Computed values

When SrSnHf2O6 (space group P4/mmm) (at 2 GPa) is calculated with PET-OMat-S (machine-learned potential), the volume is 14 Å³ per atom. When Hf3GeO8 (space group Pmm2) is calculated with GGA-PBEsol, the volume is 11 Å³ per atom.